Calculated properties

| compound | case | theory | remark | result |
|---|---|---|---|---|
| cyclo[C(CH$_{2}$CH$_{3}$)(O)CHCHCHCH]* + * → cyclo[C(CH$_{2}$CH$_{3}$)(O)CHCCHCH]* + H* over Ir(100) | - | rev-vdW-DF2 | this method missed its lab check | forward activation barrier from the adsorbed reactant 0.88 eV |
| N replacing O near the interface of an amorphous Al$_{2}$O$_{3}$ layer on amorphous InGaZnO$_{4}$ | layer: amorphous InGaZnO$_{4}$, distance from interface 2: 6.6 Å, bonded atoms: 2 Ga + 1 In + 1 Zn | hybrid DFT (HSE06) | one site in one model; this method missed its lab check | isotropic part of the 14N hyperfine tensor at the atom with the largest spin, charge state 0 18.1 MHz |